Simulation summary

r2SCAN meta-GGA run on Ba8RhPtAu2 in P2/m finished: rhodium electric field gradient (V_zz) = -2.83 ×10²¹ V/m², EFG asymmetry parameter η at the Rh site = 0.21
r2SCAN+rVV10 run on Ge2Se3S in Cm finished: electron effective mass m* along a direction tilted 16° from the reciprocal axis a* = 0.44 m0, electron effective mass m_e* along the b direction = 0.59 m0, effective electron mass at 16° to the c direction = 0.60 m0
r2SCAN+U run on Sr4NiFe3O12 in Im-3m finished: strontium electric field gradient (V_zz) = -0.48 ×10²¹ V/m², EFG asymmetry parameter η at the Sr site = 0.00, magnitude of the Sr quadrupole coupling constant = 3.53 MHz, highest-frequency Sr NQR line = 0.589 MHz, nickel electric field gradient (V_zz) = 0.00 ×10²¹ V/m², iron electric field gradient (V_zz) = -2.11 ×10²¹ V/m²
r2SCAN meta-GGA run on Rh3AuAl4 in P4/mmm (remark: metallic, and in good metals electrons carry most of the heat) finished: Pugh ratio (K/G) = 2.29, longitudinal sound velocity = 5.73 km/s, shear sound velocity = 3.01 km/s, Debye sound velocity v_D = 3.37 km/s, T_D = 417 K, κ_ph,min = 1.1 W m-1 K-1